First-principles data

Task: estimate the PBE+U result for ordered Cd0.5Zn1.5SO (#38) (remark: doubtful: it includes the strain energy of another functional's geometry).
Answer: CdZn3O4–CdZn3S4 mixing energy (Amm2 endmembers as reference) 12.88 meV per atom